* NaAgSe (space group P4/nmm): DFT-r2SCAN D<sub>calc</sub> 4.98 g/cc, signed distance to the hull of all other phases (positive above) 86 meV/atom, energy of cohesion 2.83 eV atom⁻¹